## hexagonal Al5C3P (P63mc, #186)
PBEsol results
atomic volume: 13.2 Å3/atom

## orthorhombic InGaSTe (Pmn21, #31), +3% strain along [100], no Poisson relaxation
GW (G0W0 from PBE) results
calculated min. direct gap: 1.423 eV

## trigonal MnRu2Co (P3m1, #156), fixed MnFe2Co cell
PBEsol results
DOS within ~0.2 eV of EF: 0.934 states/eV per atom
mean magnitude of the group velocity on the Fermi surface: 3.958 10⁵ m/s

## orthorhombic RhAl5 (Amm2, #38)
AM05 results
calculated band-gap energy: 0.00 eV